First-principles data

[rSCAN] Mg2TiSiO6 (Cm, no. 8) (remark: doubtful: it includes the strain energy of another functional's geometry): enthalpy of mixing ΔH_mix from the C2/m end members MgSiO3 and MgTiO3 = 32.04 meV per atom